Simulation summary

Formula & Space group & System & lab value & Theory & Theoretical energy gap [eV] \\
\hline
orthorhombic LuRu$_{2}$RhB$_{2}$ & Cmmm & - & - & hybrid DFT (HSE06) & 0.00 \\
trigonal RuCoPbO$_{6}$ & P312 & at 6 GPa & - & PBEsol+DMFT & 0.60 \\
monoclinic ordered In$_{0.2}$Ga$_{0.4}$Al$_{0.4}$As & Cm & - & - & evGW@r2SCAN & 1.88 \\
SrAl2S4 & I422 & -0.8% biaxial strain in the (110) plane & - & r2SCAN+D3(BJ) & 4.32 \\
triclinic ordered GaInTe$_{0.5}$S$_{1.5}$Se & P1 & - & - & MGGAC & 2.13 \\
rhombohedral In$_{7}$As$_{2}$P$_{5}$ & R3m & - & - & DFT (r2SCAN) & 0.62 \\
orthorhombic ordered Ge$_{0.5}$Si$_{2.5}$C & Pmm2 & +1.2% uniaxial strain along [100] & - & DFT (r2SCAN) & 0.00 \\
orthorhombic dititanium trioxide & Immm & - & Ti2O3 (corundum, R-3c): band gap = 0.1 eV (approximate, low-temperature insulating phase) & DFT (r2SCAN) & 0.00 \\